Q: What does GGA-PBEsol give for magnesium incorporated on the gold sublattice (Mg_Au) in Ni2AuSn4 intermetallic [R-3m] (1 of 4 replaced)?
A: The density of states within about 0.4 eV of the Fermi energy is 0.379 states/eV per atom.

Q: What does AM05 give for palladium incorporated on the titanium sublattice (Pd_Ti) in TiN (titanium nitride) (12.5% Pd-doped)?
A: The density of states within about 0.4 eV of the Fermi energy is 0.578 states/eV per atom.